crystal & case & functional & Si-C distance at the transition state (a bond that the reaction forms) [Å] & Ga-H distance at the transition state (a bond that the reaction forms) [Å] & Si-H distance at the transition state (a bond that the reaction breaks) [Å] & Ga-C distance at the transition state (a bond that the reaction breaks) [Å] \\
\hline
H/Si(100)-(2×1) with one H at each end of every dimer & reaction Si-H* + GaEt3 → Si-Et* + GaHEt2 (ligand's swap with surface hydrogen), simulation cell of area 1.18 nm² & r2SCAN+rVV10 & 2.51 & 1.68 & 1.69 & 2.15 \\